Ti4C3N (space group Pm-3m) by SevenNet-0 (machine-learned potential) → formation energy -1.2 eV atom⁻¹
Pd4Au3Ag2Sn3 (space group P-3m1) by DFT (LDA) (remark: doubtful: it includes the strain energy of another functional's geometry) → formation energy -0.3 eV atom⁻¹
Sc2BAlN4 (space group P4/mmm) by DFT-PBE → formation energy -0.6 eV atom⁻¹
Pb2ZrHfO6 (space group Pmm2) by DFT-PBE (remark: doubtful: it includes the strain energy of another functional's geometry) → formation energy -2.5 eV atom⁻¹